Within SevenNet-0 (machine-learned potential), HgZn₄Se₂Te₃ (space group R3m) is found to have an E_form of -0.47 eV per atom.
Ga₅P₂As₂Sb (space group R3m) was studied in HSE06, where its E_form equals -0.40 eV per atom.
Within HSE06, CaPbC₄N₄S₄ (space group C2) is found to have an E_form of -0.15 eV per atom.
Within r2SCAN-L, CaScCu₂Ge₂ (space group P3̄m1) is found to have an E_form of -0.58 eV per atom.